Simulation summary

Nb on Hf's site next to interstitial H in monoclinic HfO2 [P21/c] (charge -1, spin 1/2, about C1 symmetry, nucleus: O with 3 Hf at 2.08 to 2.22 Å, 1 H at 2.14 Å and 1 Nb at 2.18 Å, 2.18 Å from the atom with the most spin) was studied in r²SCAN on HSE06 geometries, where its quadrupole coupling eQVzz/h of ¹⁷O equals -1.35 MHz and its net spin on the atom (in its Voronoi cell) equals 0.026 electrons.

bond scission in SiCl4* yielding SiCl3* + Cl* on Si-terminated NbSi2(10-12) after adsorption of an additional 13.7 Si atoms nm⁻² (surface cell area 1.53 nm²) was studied in RPBE//rev-vdW-DF2 (remark: the layer has a lower arrangement that the search missed; the reactant is unbound in this method, so this means little), where its activation barrier from the adsorbed reactant equals 0.57 eV.

An ordered alloy with Nb on 1 of 16 Mo sites in Mo [Im-3m] (neutral Mo15Nb cell of symmetry Pm-3m, in tension along [100], other stresses relaxed) was studied in r2SCAN, where its true tensile stress (at 15% tensile strain) equals 30.4 GPa and its true tensile stress (at 17.5% tensile strain) equals 28.8 GPa.

Ni interstitial in a-HfAl2O5 (charge +1, Fermi level at the gap centre, ⟨lowest-energy site⟩ averaged over the simulation cells) was studied in r2SCAN (remark: not checked against measurements; a learned potential made the glass; the glass settled further in some cells), where its solution energy (against bulk Ni) equals 1.13 eV and its solution energy (against a free Ni atom) equals -3.46 eV.

subsurface interstitial B under the Sc-terminated ScSi(010) surface (axes c < a < b, 1.7 B atoms/nm², most stable site 2.15 to 4.3 Å deep) was studied in rev-vdW-DF2 (remark: this method missed its lab check on pure metals), where its absorption energy (B taken from gaseous BH3 minus 3/2 H2, negative if exothermic) equals 0.26 eV and its energy relative to B on the surface equals -0.36 eV.

A surface Ge atom (bonded to 3 Ge, and to Zn of the adsorbate; 0.1 Å above the adsorbate-free surface's top heavy atom) beside the adsorbed product of the step Ge-H* + ZnEt2 → Ge-ZnEt* + C2H6 on H/Ge(100)-(2×1) (1 ML, one H per dimer atom) (surface concentration Γ = 0.78 nm⁻²) was studied in r²SCAN ΔSCF on r²SCAN+rVV10 geometries (remark: its lab check passed, but had no case like this; a 3p hole stands in for the 3d one; the product may have lower forms), where its core-level Ge 3d5/2 binding energy (from the vacuum level of the adsorbate-free surface, calibrated to one measured line) equals 33.46 eV, its core-level Ge 3d5/2 binding-energy shift (relative to the substrate's own line) equals -0.20 eV, its initial-state part of the Ge 3d5/2 shift (relative to the substrate's own line) equals -0.26 eV and its final-state (screening) part of the Ge 3d5/2 shift (relative to the substrate's own line) equals 0.06 eV.

Within ωB97M-V/C-PCM//B3LYP-D4, the aqueous cleavage of the Si-O bond of Si(OH)3-OSn(OH)3 (a cluster model of a silicate of Sn) by water (3 further explicit waters, in pure water, associative path) (remark: this method missed its lab check; the metal has fewer neighbors than in many solids, so may react far more easily than its film; the metal may hold too few waters; forms with a further bridge, which can be much lower, were left out) is found to have a Gibbs energy barrier at 25 °C (largest rise from the reactants or any minimum reached first) of 64.2 kJ/mol and a log10 of the Eyring rate per bond in s⁻¹ (25 °C, in pure water) of 1.5.

Within HSE06, interstitial O near the Si(001)/HfO2 interface (0.7 Å into the Si from interface 1, the upper (001) face of Si against HfO2, bonded to 2 Si at charge 0, bonded to 1 Hf + 2 Si at charge -2) (remark: one site in one model; a metastable level; not converged with the cell's size; this method missed its lab check; includes rebonding) is found to have a vertical level above valence band of Si (charge -1 to -2) of 1.35 eV, a relaxation energy after the vertical transition (charge -1 to -2) of 0.89 eV and a mass-weighted displacement ΔQ between the charge states (-1/-2) of 19.0 amu^½ Å.

Within HSE06, near-interface In_Al in an a-Al2O3/a-InGaZnO4 stack (2.0 Å from interface 2 in a-Al2O3, coordinated by 4 O) (remark: one site in one model) is found to have a net spin moment (charge state 0) of 0.00 μB, a length of the In atom's shortest bond, to O (charge state 0) of 1.975 Å and an intrinsic atomic orbital (IAO) charge of the In atom (charge state 0) of 1.29 e.

Within r²SCAN-D4/SMD//B3LYP-D4, OH⁻-mediated Hf–O bond cleavage in Hf(OH)3–OY(OH)2(H2O) in water, a cluster model of doped or mixed HfO2 (hydrolysis reaction, 3 additional explicit waters, etchant concentration 1 mol/L) (remark: this method missed its lab check; the metal has fewer neighbors than in many solids, so may react far more easily than its film; the metal may hold too few waters; ωB97M-V's barriers on metals are below measured ones; forms with a further bridge, which can be much lower, were left out) is found to have a Gibbs energy barrier at 25 °C (largest rise from the reactants or any minimum reached first) of 56.5 kJ/mol and a log10 of the Eyring rate per bond in s⁻¹ (25 °C, 1 mol/L of etchant) of 2.9.

The reaction Si-Si + H2 → Si-H + H-Si of one molecule with one Si-Si bond in SiOₓ glass (x = 1.75, simulated as Si40O70) (2.37 Å bond (chosen for low TS and low product), Si attacked with 3 O and 1 Si neighbours, leaving Si with 3 O and 1 Si neighbours at 107°, 110° and 112° to the bond) was studied in r²SCAN on r²SCAN+rVV10 geometries (remark: the same calculation in r2SCAN+rVV10 missed its lab check on reaction energies; the glass is a bond-switching model), where its reaction energy (from the free gas and the empty glass, negative if favourable) equals -0.08 eV.

Within LAK on r²SCAN geometries, an O atom (bonded to 1 In, 1 Ga and 1 Zn; 2.97 Å from the defect) at an O vacancy holding two H (charge 0; as two H on metals; the missing O was bonded to 1 In, 1 Ga and 2 Zn; nearest metals In at 2.1 Å, Zn at 2.1 Å, Zn at 2.1 Å, Ga at 2.5 Å and Zn at 3.4 Å) in amorphous indium gallium zinc oxide with an atomic ratio of In:Ga:Zn = 1:1:2 (remark: such values missed their lab check; a learned potential made the glass) is found to have a quadrupole coupling C_Q of ¹⁷O of 5.61 MHz.

interstitial O at the (11-21)[1-100] symmetric tilt grain boundary in hcp Ti (one O atom per 0.25 nm² of boundary, pulled along its normal at 0 K with the lateral lattice held, 36-site bicrystal 5.1 Å across at its narrowest with boundaries 13 Å apart, strain counted from the clean bicrystal's length) was studied in r2SCAN (remark: a lower structure of the boundary may exist; the cell's two boundaries interact; the boundary hardly binds this guest, so it's unlikely to reach this coverage), where its distance between the Ti-Ti neighbours that the load stretches most (at 0% strain) equals 2.88 Å and its radius of the largest void, to the nearest nucleus (at 0% strain) equals 2.0 Å.

Within ωB97M-V/C-PCM//B3LYP-D4, splitting of Si(CH3)2(OH)–OSi(OH)3 (a cluster mimicking low-k organosilica) at the Si–O bond by HF2⁻ under aqueous conditions (3 additional explicit waters, etchant concentration 1 mol/L, direct mechanism with no adduct formation, alternative to the lowest-energy path located) (remark: this method missed its lab check) is found to have a Gibbs energy barrier at 25 °C (largest rise from the reactants or any minimum reached first) of 85.7 kJ/mol.

Ru diffusion along the Cu(111)/Ta-terminated WC-type TaN(0001) coincidence interface (near-coincidence 4:3 cell, rotated through 30°, TaN layer under -0.6% and -0.6% in-plane strain) was studied in r2SCAN (remark: this method missed its lab check; an idealized interface; may depend on the cell's width), where its migration barrier of the pair of substitutional Ru and a vacancy on Cu sites (along [-101]) equals 1.15 eV and its migration barrier of the pair of substitutional Ru and a vacancy on Cu sites (along [1-21]) equals 1.15 eV.

Interstitial C (C_i) diffusion in TiAlN2 [I41/amd, tetragonal] (at rest C takes a site of N and pushes that atom out, at the highest saddle for diffusion within the (001) plane, C next to 2 Al and 2 N and 4 Ti) was studied in r2SCAN, where its shortest C-Al distance equals 1.84 Å, its shortest C-N distance equals 1.86 Å, its shortest C-Ti distance equals 2.37 Å, its distance of C from the nearest ideal N site equals 1.40 Å and its length of C's hop equals 1.84 Å.